{"formula": "Nb4Si4BiSb3", "sg": "No. 107", "xc": "PET-OMat-S (machine-learned potential)", "shear modulus (Hill average) [GPa]": 83.69, "Young's modulus (Hill average) [GPa]": 205.2, "highest zone-centre vibration of the computed cell [cm⁻¹]": 365.9, "energy of mixing from NbSiSb and NbSiBi in the P4/nmm structure [meV/atom]": 7.176, "Poisson's ratio (Hill average)": 0.226, "longitudinal speed of sound in a polycrystal [km/s]": 5.523}
{"formula": "Ti5In", "sg": "No. 38", "xc": "SevenNet-l3i5 (machine-learned potential)", "shear modulus (Hill average) [GPa]": 19.99, "Young's modulus (Hill average) [GPa]": 56.46, "Poisson's ratio (Hill average)": 0.413, "longitudinal speed of sound in a polycrystal [km/s]": 4.986, "transverse speed of sound in a polycrystal [km/s]": 1.923, "elastic Debye temperature [K]": 247.1}
{"formula": "Ca2TeF2", "sg": "No. 69", "xc": "r2SCAN meta-GGA", "shear modulus (Hill average) [GPa]": 31.68, "Young's modulus (Hill average) [GPa]": 80.81, "Poisson's ratio (Hill average)": 0.275, "longitudinal speed of sound in a polycrystal [km/s]": 4.953, "transverse speed of sound in a polycrystal [km/s]": 2.758, "elastic Debye temperature [K]": 339.1}
{"formula": "Ba2SrCl6", "sg": "No. 189", "xc": "DFT (PBEsol)", "shear modulus (Hill average) [GPa]": 17.86, "Young's modulus (Hill average) [GPa]": 46.67, "elastic constant C11 [GPa]": 65.38, "elastic constant C12 [GPa]": 33.32}
{"formula": "La2Pd2Zn", "sg": "No. 12", "xc": "MACE-MPA-0 (machine-learned potential)", "shear modulus (Hill average) [GPa]": 16.70, "Young's modulus (Hill average) [GPa]": 46.11, "Poisson's ratio (Hill average)": 0.380, "longitudinal speed of sound in a polycrystal [km/s]": 3.310, "transverse speed of sound in a polycrystal [km/s]": 1.454, "elastic Debye temperature [K]": 170.9}
{"formula": "Y2Ge2O7", "sg": "No. 12", "xc": "r2SCAN meta-GGA", "shear modulus (Hill average) [GPa]": 51.91, "Young's modulus (Hill average) [GPa]": 137.9, "Poisson's ratio (Hill average)": 0.328, "longitudinal speed of sound in a polycrystal [km/s]": 6.603, "transverse speed of sound in a polycrystal [km/s]": 3.342, "elastic Debye temperature [K]": 461.4}
{"formula": "Sc2I3", "sg": "No. 12", "xc": "rVV10", "shear modulus (Hill average) [GPa]": 11.14, "Young's modulus (Hill average) [GPa]": 28.26, "Poisson's ratio (Hill average)": 0.269}
{"formula": "Al2SiSe", "sg": "No. 122", "xc": "SevenNet-l3i5 (machine-learned potential)", "shear modulus (Hill average) [GPa]": 20.96, "Young's modulus (Hill average) [GPa]": 56.29, "elastic constant C11 [GPa]": 81.34, "elastic constant C12 [GPa]": 52.37, "elastic constant C13 [GPa]": 46.94, "elastic constant C33 [GPa]": 82.18}
{"formula": "HAlSeO5", "sg": "C2/c", "xc": "DFT (PBEsol)", "shear modulus (Hill average) [GPa]": 51.06, "Young's modulus (Hill average) [GPa]": 125.2, "Poisson's ratio (Hill average)": 0.226, "longitudinal speed of sound in a polycrystal [km/s]": 6.257, "transverse speed of sound in a polycrystal [km/s]": 3.722, "elastic Debye temperature [K]": 559.8}
{"formula": "LiNbO3-type ZnTiO3", "xc": "PET-MAD-S 1.6 (machine-learned potential)", "shear modulus (Hill average) [GPa]": 75.84, "Young's modulus (Hill average) [GPa]": 200.1, "elastic constant C11 [GPa]": 324.1, "elastic constant C12 [GPa]": 159.9, "elastic constant C13 [GPa]": 115.4, "elastic constant C33 [GPa]": 256.4}
{"formula": "Ni4Au2Cu2Ag", "sg": "Cm", "xc": "EAM (force field)", "shear modulus (Hill average) [GPa]": 28.70, "Young's modulus (Hill average) [GPa]": 79.65, "highest zone-centre vibration of the computed cell [cm⁻¹]": 225.0, "energy of mixing from Ni4Au2Ag3 and Ni4Au2Cu3 in the C2/m structure [meV/atom]": 9.001, "Poisson's ratio (Hill average)": 0.387, "longitudinal speed of sound in a polycrystal [km/s]": 3.617}
{"formula": "Ta2Cr", "sg": "I4/mmm", "xc": "MACE-MPA-0 (machine-learned potential)", "shear modulus (Hill average) [GPa]": 86.67, "Young's modulus (Hill average) [GPa]": 232.6, "elastic constant C11 [GPa]": 407.4, "elastic constant C12 [GPa]": 178.8, "elastic constant C13 [GPa]": 165.8, "elastic constant C33 [GPa]": 370.7}
{"formula": "AcGaF6", "sg": "R-3m", "xc": "DFT (PBEsol)", "shear modulus (Hill average) [GPa]": 41.35, "Young's modulus (Hill average) [GPa]": 110.1, "elastic constant C11 [GPa]": 163.1, "elastic constant C12 [GPa]": 83.00, "elastic constant C13 [GPa]": 66.16}
{"formula": "Mg2Pd3Pb", "sg": "No. 12", "xc": "PET-OMAD-S (machine-learned potential)", "shear modulus (Hill average) [GPa]": 25.45, "Young's modulus (Hill average) [GPa]": 70.45, "Poisson's ratio (Hill average)": 0.384, "longitudinal speed of sound in a polycrystal [km/s]": 3.780, "transverse speed of sound in a polycrystal [km/s]": 1.639, "elastic Debye temperature [K]": 215.2}
{"formula": "GaIn5P3Sb3", "sg": "No. 25", "xc": "r2SCAN meta-GGA", "shear modulus (Hill average) [GPa]": 29.63, "Young's modulus (Hill average) [GPa]": 75.43, "Poisson's ratio (Hill average)": 0.273, "Vickers hardness (empirical estimate) [GPa]": 4.474, "longitudinal speed of sound in a polycrystal [km/s]": 4.261, "transverse speed of sound in a polycrystal [km/s]": 2.381}
{"formula": "Pt2PdNi5", "sg": "No. 160", "xc": "MACE-MPA-0 (machine-learned potential)", "shear modulus (Hill average) [GPa]": 86.38, "Young's modulus (Hill average) [GPa]": 227.9, "elastic constant C11 [GPa]": 351.9, "elastic constant C12 [GPa]": 159.9, "elastic constant C13 [GPa]": 134.0, "elastic constant C33 [GPa]": 334.9}